First-principles data

At the DFT (r2SCAN) level, AgIn4SbSe8 [R3m] shows a lattice parameter along the a axis of 8.151 Å and a c lattice constant of 19.86 Å.
At the DFT (PBEsol) level, an O atom occupying a F lattice site (next to 1 Sc) in ScAg2CoF7 [Imma] (site fraction 1/28) (remark: not the ground state) shows a total spin moment m_s of the cell of 13 μB and a maximum local spin moment of 2.745 μB.
According to optB88-vdW, a 2D sheet of HfZr2Se3Te3 has a vacuum work function of 5.16 eV.
At the optB88-vdW level, Ti substituting for Nb in Nb2Rh9Zn [P4/mmm] (12.5% Ti) shows a D(E) averaged from about 0.4 eV below to about 0.4 eV above E_F of 0.877 states/eV per atom.
According to mTASK, a 2D sheet of CoFCl [P2_1/m] (2L) (remark: doubtful) has an electron effective mass m* of 8.52 mₑ.
According to r2SCAN+rVV10, a Cu atom occupying an Ag lattice site (next to 12 Ag) in NiAg7 [Fm-3m] (site fraction 1/28) (remark: doubtful) has a D(E) averaged from about 0.4 eV below to about 0.4 eV above E_F of 0.338 states/eV per atom.
According to DFT (PBEsol), a Ru atom occupying a Fe lattice site in FePd7 [Fm-3m] (site fraction 1/4) (remark: doubtful) has a D(E) averaged from about 0.4 eV below to about 0.4 eV above E_F of 1.405 states/eV per atom, a spin polarization near the Fermi level of -16.72 %, a total spin moment m_s of the cell of 14.65 μB and a maximum local spin moment of 3.299 μB.
At the DFT (r2SCAN) level, NaPbIrH6(110) [F-43m] (thickness t = 5.2 Å) shows a surface energy of 0.23 J/m².
At the DFT (PBEsol) level, AuTlS2 [P4/mbm] shows a bulk modulus of 32 GPa.
At the DFT-LDA level, Ni2CuSn [Pmmm] (remark: doubtful: it includes the strain energy of another functional's geometry) shows a formation enthalpy of -0.06 eV/atom.
At the DFT (r2SCAN) level, a neutral Se-on-Ga antisite in LaGaSe2 [C2] (32-atom cell) shows an avg. 1NN radial relaxation around the defect (+ outward, − inward) of 0.324 Å and a maximum change in position of a host atom of 0.500 Å.
According to DFT (PBEsol), the (001) surface of Zr2PdSe6 [C2/m] (10.1 Å film) has a vacuum work function of 5.98 eV.
According to PBEsol+D3, GaAl4P4As [Cm] (remark: doubtful: it includes the strain energy of another functional's geometry) has a formation enthalpy of -0.51 eV/atom.
At the MS-PBEl level, CeCu2Si2 [I4/mmm] shows a D(E) averaged from about 0.2 eV below to about 0.2 eV above E_F of 1.066 states/eV per atom.
According to DFT (PBEsol), P substituting for Mo (4-fold site) in β′-MoO3 [P21/c] (1 in 8) has a total spin moment m_s of the cell of 1 μB and a maximum local spin moment of 0.379 μB.
At the MGGAC level, PtB(11-20) [P-3m1] (thickness t = 4.6 Å) shows a D(E) averaged from about 0.2 eV below to about 0.2 eV above E_F of 0.287 states/eV per atom.
According to DFT-LDA, the (100) surface of Be2SnGeP4 [I-4] (13.2 Å film) (remark: doubtful: it includes the strain energy of another functional's geometry) has a surface energy of 1.17 J/m².
At the PBEsol+D3 level, BaCa2Mg(110) [P4/mmm] (thickness t = 11.1 Å) shows a D(E) averaged from about 0.2 eV below to about 0.2 eV above E_F of 1.436 states/eV per atom.
At the PBE0 level, stannite-type Cu2ZnGeSe4 shows a calculated HOMO-LUMO energy gap ΔE_HL of 1.473 eV.
At the DFT (PBEsol) level, Nb2Co3Ag [Ama2] shows a D(E) averaged from about 0.4 eV below to about 0.4 eV above E_F of 1.249 states/eV per atom.
According to DFT (PBEsol), the neutral N vacancy in Cr2RhN [P-6m2] (periodic cell with 36 atoms) has a D(E) averaged from about 0.4 eV below to about 0.4 eV above E_F of 0.944 states/eV per atom.
At the HSE12 level, Sr5CaO6(010) [C2/m] (thickness t = 5.4 Å) shows a conduction band minimum below the vacuum level of 1.25 eV.
According to DFT-LDA, Sn substituting for Zr in c-Zr3N4 [I-43d] (1 in 12) (remark: doubtful: it includes the strain energy of another functional's geometry) has a substitution energy E_sub of 5.85 eV.
At the DFT-LDA level, Rb2PoCl6(101) [I4/m] (thickness t = 17.9 Å) shows a calculated smallest valence-to-conduction band gap at the same k-point of 3.388 eV.
According to hybrid DFT (HSE06), NiZrGeAs [P4/nmm] has a calculated band-gap energy of 0.00 eV.
At the WC level, CoPt4Pd [P4/mmm] shows a magnetization M of 0.49 μB per atom.
According to optB88-vdW, a 2D sheet of ordered In0.5Ga0.5S0.5Te0.5 [R3m] (3L) (remark: doubtful) has an E_vac − E_VBM of 6.20 eV.
According to SevenNet-l3i5 (machine-learned potential), Ba2PdSe(11-20) [R-3m] (thickness t = 4.6 Å) has a surface energy of 0.36 J/m².
According to EV93, La2Rh2Pd(100) [P4/mbm] (thickness t = 11.0 Å) has a vacuum work function of 2.59 eV.
According to DFT (r2SCAN), Cd substituting for Zn in In2MnZnF6 [Fm-3m] (1 in 4) has a total spin moment m_s of the cell of 20 μB and a maximum local spin moment of 4.418 μB.
At the DFT (r2SCAN) level, a Cd atom occupying a Sc lattice site in ScZrRuGa [P4mm] (site fraction 1/8) shows a D(E) averaged from about 0.4 eV below to about 0.4 eV above E_F of 0.344 states/eV per atom.
Experimentally, undoped AlN (adamantine, P63mc) has a band gap of 6.2 eV (300 K). At the hybrid DFT (HSE06) level, a Ge atom occupying a N lattice site in wurtzite AlN [P6_3mc] (site fraction 1/24) shows a calculated largest spacing between adjacent energy levels near the Fermi level of 2.407 eV, a calculated HOMO-LUMO energy gap ΔE_HL of 0.717 eV, a total spin moment m_s of the cell of 1 μB and a maximum local spin moment of 0.327 μB.